Calculations on Ti3Ag2Al (P4/mmm) with HSEsol yield a calculated band gap of 0.00 eV.
With TM, we obtain for a (110)-oriented surface of AlLiRb₂H₆ (Fm3̄m, No. 225) (slab thickness = 5.6 Å) an electron affinity of 1.81 eV.
Calculations on a (101)-oriented surface of PbCaBa (P4/nmm, No. 129) (slab thickness = 8.9 Å) with N12-SX (remark: doubtful: the gap is so narrow that the bands may be crossed or inverted) yield a calculated smallest direct gap of 0.301 eV.
With DFT (r2SCAN), we obtain for indium(II) iodide (Pnna, No. 52) a formation energy of -0.78 eV per atom.
With DFT (r2SCAN), we obtain for a Bi_{Cr} center in C40 chromium disilicide (1 of 9 replaced) a lattice constant a of 4.523 Å, a lattice constant c of 6.415 Å, a mean distance from the doped site to its 10 nearest neighbours of 2.732 Å and a change in volume per atom of 9.072 %.
Calculations on a neutral Ga interstitial in Co2GaGe2 (P-3m1) (30-atom cell) with hybrid DFT (HSE06) yield a density of states within about 0.4 eV of the Fermi level of 0.251 states/eV per atom.
With DFT-PBEsol, we obtain for AuPdBa₄ (C2/c, No. 15) a volume of 44.0 Å³ per atom.
Calculations on the (110) surface of Mg3La4Y (P4/mmm) (8.2 Å film) with DFT (r2SCAN) yield a density of states within about 0.2 eV of the Fermi level of 1.243 states/eV per atom.
Calculations on an As_{Sn} center in SnAg₂ (C2/m, No. 12) (1 of 12 replaced) with mBEEF yield a density of states within about 0.4 eV of the Fermi level of 0.311 states/eV per atom.
Calculations on Ti8Ta6Al (R-3) with EAM (force field) yield an elastic constant C11 of 171.6 GPa, an elastic constant C12 of 92.77 GPa, an elastic constant C13 of 77.70 GPa, an elastic constant C33 of 180.1 GPa and an elastic constant C44 of 2.85 GPa.
With DFT (r2SCAN), we obtain for a Cu_{Zn} center (site 2 of 4) in Zn₄Cd₄S₃Se₅ (P3m1, No. 156) (1 of 12 replaced) a lattice constant a of 4.076 Å, a lattice constant c of 27.08 Å, a mean distance from the doped site to its 4 nearest neighbours of 2.434 Å and a change in volume per atom of -0.410 %.
Calculations on a neutral Al vacancy (next to 2 Al, 4 As and 2 Sb) in Al2AsSb (Cm) (32-atom cell, from the pure elements) with OFR2 (remark: doubtful: it includes the strain energy of another functional's geometry) yield a formation energy of 0.85 eV.